Calculated properties

tetragonal CdMg₅Sb₄ (space group P-42m) by DFT-PBEsol => volume 29.0 Å³ per atom